DFT results

Q: What does HSE06 hybrid DFT give for tetragonal CdSiSr [#119]?
A: The ΔE$_{f}$ is -0.32 eV per atom.

Q: What does DFT (PBEsol) give for orthorhombic CdMg$_{2}$Te$_{4}$Zn [#25]?
A: The ΔE$_{f}$ is -0.60 eV per atom.

Task: estimate the PET-OMat-S (machine-learned potential) result for tetragonal AsMn$_{3}$Te$_{4}$ [#121] (remark: not the ground state).
Answer: ΔE$_{f}$ 0.05 eV per atom

Q: What does r2SCAN meta-GGA give for GeSn8C [R3m]?
A: The ΔE$_{f}$ is 0.39 eV per atom.

Q: What does MACE-MPA-0 (machine-learned potential) give for tetragonal AlCaPdSi$_{2}$ [#119]?
A: The ΔE$_{f}$ is -0.63 eV per atom.

Task: estimate the RPA@r2SCAN result for tetragonal AlW$_{4}$ [#87].
Answer: ΔE$_{f}$ 0.02 eV per atom

Task: estimate the PBEsol+D3(BJ) result for monoclinic CdMg$_{2}$S$_{2}$Se$_{2}$Zn [#8] (remark: doubtful: it includes the strain energy of another functional's geometry).
Answer: ΔE$_{f}$ -0.97 eV per atom

Q: What does DFT (PBEsol) give for cubic CaLaZn$_{4}$ [#216]?
A: The ΔE$_{f}$ is -0.28 eV per atom.